First-principles data

When Co6InAs4 [P-6m2] is calculated with r²SCAN, the shortest Co–As bond length is 2.32 Å and the shortest In–As bond length is 2.86 Å.
When ZrNi₄Ru [F4̄3m, No. 216] is calculated with r²SCAN, the interband ε_2 at 3 eV is 18 and the interband ε_2 at 5 eV is 9.0.
We ran r²SCAN on Sc₂CoIn [P4/mmm, No. 123] and found that its shear modulus of elasticity is 52.6 GPa, its elastic modulus (E) is 131 GPa, its Poisson's ratio σ is 0.24, its crystallographic density D_x is 5.73 g cm⁻³, its modulus of hydrostatic compression is 84.8 GPa and its Ranganathan–Ostoja-Starzewski anisotropy index is 0.80.
We ran r2SCAN+rVV10 on ZnGeSe₂ [P3m1, No. 156] and found that its electron DOS effective mass is 0.53 m_0, its conduction band effective density of states N_c at room temperature is 9.8e+18 cm⁻³, its energy separation between the two lowest conduction bands is 1.25 eV, its hole eff. mass is 0.62 m_0, its hole DOS mass m_dh is 2.8 m_0 and its effective DOS N_v (T = 300 K) is 1.2e+20 cm⁻³.
When EuHg2 [P6/mmm] is calculated with r2SCAN+U, the mean Eu spin magnetic moment including the spin polarization it induces is 7.31 μ_B.
We ran r2SCAN+rVV10 on C₁₂H₁₂F₄O₈Zn [P1̄, No. 2] and found that its calculated electronic band gap is 3.42 eV.
We ran r²SCAN on La₈Mg [I4/mmm, No. 139] and found that its B_0 is 25 GPa.
When CrFePd₄ [P4/mmm, No. 123] is calculated with r²SCAN, the number of 3d electrons per chromium atom in filled states is 4.9, the occupied Cr 3d band center relative to the Fermi level is -2.02 eV, the number of 3d electrons per iron atom in filled states is 6.5, the occupied Fe 3d band center relative to the Fermi level is -3.51 eV, the number of 4d electrons per palladium atom in filled states is 9.3 and the occupied Pd 4d band center relative to the Fermi level is -3.06 eV.